{"formula": "the aqueous cleavage of the Si-N bond of Si(NH2)3-NH2 (a cluster model of silicon nitride) by two HF", "case": "3 further explicit waters, etchant at 1 mol/L, its parts already together, associative path", "xc": "ωB97M-V/SMD//B3LYP-D4", "remark": "this method missed its lab check; the change with temperature is unreliable; ωB97M-V's Si-N barriers are far below those from measured etch rates", "Gibbs energy barrier at 80 °C (largest rise from the reactants or any minimum reached first) [kJ/mol]": 39.3, "log10 of the Eyring rate per bond in s⁻¹ (80 °C, 1 mol/L of preassociated etchant)": 7.1}